crystal; space group; method; result
Pt₂Ca₂Si₃; Cmcm; r2SCAN; "Drude plasma energy ħΩ_p 3.11 eV; root-mean-square Fermi velocity 5.16 ×10⁵ m/s; ρ_0 × λ 27.1 ×10⁻¹⁶ Ω m²; lowest plasma frequency ω_p 2.57 eV; maximum plasma frequency 3.62 eV; resistivity × MFP along the best axis 20.1 ×10⁻¹⁶ Ω m²"
Cu₃Pd₁₂Rh; P4/mmm; r2SCAN; "Drude plasma energy ħΩ_p 4.83 eV; root-mean-square Fermi velocity 3.54 ×10⁵ m/s; ρ_0 × λ 9.56 ×10⁻¹⁶ Ω m²; lowest plasma frequency ω_p 4.23 eV; maximum plasma frequency 5.10 eV; resistivity × MFP along the best axis 8.54 ×10⁻¹⁶ Ω m²"
AlPdTi₂; Cmmm; r2SCAN; "Drude plasma energy ħΩ_p 3.58 eV; root-mean-square Fermi velocity 3.51 ×10⁵ m/s; ρ_0 × λ 14.5 ×10⁻¹⁶ Ω m²; lowest plasma frequency ω_p 2.73 eV; maximum plasma frequency 4.51 eV; resistivity × MFP along the best axis 9.83 ×10⁻¹⁶ Ω m²"
RhMn₂S₄; Imma; r2SCAN; "Drude plasma energy ħΩ_p 1.08 eV; root-mean-square Fermi velocity 2.17 ×10⁵ m/s; ρ_0 × λ 93.7 ×10⁻¹⁶ Ω m²; lowest plasma frequency ω_p 0.94 eV; maximum plasma frequency 1.29 eV; resistivity × MFP along the best axis 66.6 ×10⁻¹⁶ Ω m²"
SnRu₂Ca₂Si; P4mm; r2SCAN; "Drude plasma energy ħΩ_p 1.91 eV; root-mean-square Fermi velocity 2.95 ×10⁵ m/s; ρ_0 × λ 43.9 ×10⁻¹⁶ Ω m²; lowest plasma frequency ω_p 1.12 eV; maximum plasma frequency 2.20 eV; resistivity × MFP along the best axis 35.2 ×10⁻¹⁶ Ω m²"
HfCu12; I4/mmm; r2SCAN; "Drude plasma energy ħΩ_p 4.75 eV; root-mean-square Fermi velocity 5.41 ×10⁵ m/s; ρ_0 × λ 12.7 ×10⁻¹⁶ Ω m²; lowest plasma frequency ω_p 3.95 eV; maximum plasma frequency 5.10 eV; resistivity × MFP along the best axis 11.2 ×10⁻¹⁶ Ω m²"
Al₄Pt₃PdY₂; P4̄m2; r2SCAN; "Drude plasma energy ħΩ_p 4.30 eV; root-mean-square Fermi velocity 4.25 ×10⁵ m/s; ρ_0 × λ 12.7 ×10⁻¹⁶ Ω m²; lowest plasma frequency ω_p 2.88 eV; maximum plasma frequency 4.86 eV; resistivity × MFP along the best axis 9.95 ×10⁻¹⁶ Ω m²"
Ir₂RhNi; I4̄m2; r2SCAN; "Drude plasma energy ħΩ_p 6.10 eV; root-mean-square Fermi velocity 4.14 ×10⁵ m/s; ρ_0 × λ 6.15 ×10⁻¹⁶ Ω m²; lowest plasma frequency ω_p 4.33 eV; maximum plasma frequency 6.81 eV; resistivity × MFP along the best axis 5.18 ×10⁻¹⁶ Ω m²"
MgPt9Zn2; P4/mmm; r2SCAN; "Drude plasma energy ħΩ_p 5.82 eV; root-mean-square Fermi velocity 4.54 ×10⁵ m/s; ρ_0 × λ 7.54 ×10⁻¹⁶ Ω m²; lowest plasma frequency ω_p 5.42 eV; maximum plasma frequency 6.01 eV; resistivity × MFP along the best axis 7.10 ×10⁻¹⁶ Ω m²"
Mg5CuAg4; P4/mmm; r2SCAN; "Drude plasma energy ħΩ_p 8.20 eV; root-mean-square Fermi velocity 12.8 ×10⁵ m/s; ρ_0 × λ 9.66 ×10⁻¹⁶ Ω m²; lowest plasma frequency ω_p 8.08 eV; maximum plasma frequency 8.25 eV; resistivity × MFP along the best axis 9.38 ×10⁻¹⁶ Ω m²"
holmium; Fm3̄m; r2SCAN; "Drude plasma energy ħΩ_p 4.47 eV; root-mean-square Fermi velocity 4.16 ×10⁵ m/s; ρ_0 × λ 10.4 ×10⁻¹⁶ Ω m²"
Pt₂Rh₇La₃; R3̄m; r2SCAN; "Drude plasma energy ħΩ_p 3.12 eV; root-mean-square Fermi velocity 3.13 ×10⁵ m/s; ρ_0 × λ 16.9 ×10⁻¹⁶ Ω m²; lowest plasma frequency ω_p 2.80 eV; maximum plasma frequency 3.27 eV; resistivity × MFP along the best axis 16.0 ×10⁻¹⁶ Ω m²"